{"compound": "adsorbate-free Cu (111) facet", "system": "surface Cu atom (bonded to 9 Cu, and to O of the adsorbate; 0.1 Å above the adsorbate-free surface's top heavy atom; one of 2 alike) beside intact adsorbed Hf(OMe)4, adsorbate coverage of 1.14 per nm²", "method": "PBEsol ΔSCF on r²SCAN+rVV10 geometries", "remark": "its lab check passed, but had no case like this", "Cu 2p3/2 BE (vs. EF, one-point calibration to experiment) [eV]": 932.42, "ΔBE(Cu 2p3/2) vs. the substrate peak [eV]": -0.39}